Simulation summary

We ran r2SCAN+rVV10 on a surface Zn atom (bonded to H and 3 O; 1.0 Å below the adsorbate-free surface's top heavy atom) beside reacted SiH4 (split into SiH3 (on O) and H (on Zn)) on hydroxylated wurtzite ZnO(0001), with 5.6 bridging OH per nm² (coverage 0.92 per nm²) (remark: the slab has an unscreened polarization field; other products may be lower) and found that its bond distance R(Zn–H) is 1.57 Å, its Zn-O bond length (min) is 2.04 Å and its largest bond length d(Zn–O) is 2.06 Å.